| compound | space group | case | method | E_surf [J/m²] |
|---|---|---|---|---|
| (110) Cu8Rh surface | I4/mmm | 16.1 Å thick film | PBEsol | 1.9 |
| K2Pb2Ge2O7 | P-3 | (10-10) surface, 10.0 Å film | r²SCAN+rVV10 | 0.8 |